Simulation summary

r2SCAN meta-GGA gives a thin (311)-oriented layer of AuAl2 (purple gold) (thickness of about 13 Å, with substitution of the outermost Al by In) a density of states within about 0.2 eV of the Fermi level of 0.439 states/eV per atom. MS1 gives the (001) surface plane of orthorhombic YPdAl (d_slab = 15.3 Å) a density of states within about 0.2 eV of the Fermi level of 0.607 states/eV per atom. DFT (PBEsol) predicts that the (10-10) surface plane of BaNiGa2 (R-3m) (d_slab = 6.0 Å) (remark: doubtful) has a density of states within about 0.2 eV of the Fermi level of 0.794 states/eV per atom. WC gives the (100) surface plane of LaAgCu (C2/m) (d_slab = 8.1 Å) a density of states within about 0.2 eV of the Fermi level of 0.839 states/eV per atom. r2SCAN+SOC predicts that the (11-20) surface plane of Pt2PdGe4 (R-3m) (d_slab = 7.9 Å) has a density of states within about 0.2 eV of the Fermi level of 0.387 states/eV per atom. r2SCAN-L gives LaY4P5 (Immm) a density of states within about 0.2 eV of the Fermi level of 0.067 states/eV per atom. DFT (PBEsol) gives the (110) surface plane of VMo3 (Fm-3m) (d_slab = 6.5 Å) (remark: doubtful) a density of states within about 0.2 eV of the Fermi level of 1.193 states/eV per atom. DFT-LDA gives a (10-11) film of Ti3In2 (about 8 Å thick ({411} on the underlying cubic axes)) a density of states within about 0.2 eV of the Fermi level of 1.442 states/eV per atom, a spin polarisation near the Fermi level of -8.81 % and a largest spin moment on one atom of 0.755 μB. r2SCAN meta-GGA predicts that a (100) film of BaAgCuSb2 (about 7 Å thick (on the ordered crystal's own axes), with Au for the outermost Cu) has a density of states within about 0.2 eV of the Fermi level of 0.343 states/eV per atom. DFT-LDA gives the (110) surface plane of CoNiGe (Pmc2_1) (d_slab = 10.0 Å) a density of states within about 0.2 eV of the Fermi level of 1.038 states/eV per atom, a spin polarisation near the Fermi level of -25.96 % and a largest spin moment on one atom of 1.225 μB. r2SCAN meta-GGA gives the (001) surface plane of La3Bi2Te (Immm) (d_slab = 13.8 Å) a density of states within about 0.2 eV of the Fermi level of 0.526 states/eV per atom. SOGGA gives BaCaZn (P4/mmm) a density of states within about 0.2 eV of the Fermi level of 0.887 states/eV per atom.